According to r2SCAN+rVV10, a slab model of the orthorhombic Pca21 HfO₂ (110) surface (free-standing, 8 cation layers) (polar axis c, with 3 × (O added as a peroxide) on each face per 36 Å² cell) (remark: not checked against measurements) has a surface stress along the cell's 5.04 Å edge (positive if tensile) of -3.94 N/m, a surface stress perpendicular to the cell's 5.04 Å edge (positive if tensile) of -2.44 N/m and a magnitude of the shear surface stress along the cell's 5.04 Å edge of 0.58 N/m.

According to r2SCAN+rVV10, a slab model of the orthorhombic Pca21 Hf₀.₅Zr₀.₅O₂ (001) surface (free-standing, 8 cation layers) (polar axis c, Hf and Zr in alternate planes, with 2 H2O taken up on each face and 1 × (H⁺ taken off on the positive face and H⁺ added on the negative face) per 26 Å² cell) (remark: not checked against measurements) has a surface stress along the cell's 5.04 Å edge (positive if tensile) of 0.24 N/m, a surface stress perpendicular to the cell's 5.04 Å edge (positive if tensile) of -1.21 N/m and a magnitude of the shear surface stress along the cell's 5.04 Å edge of 0.99 N/m.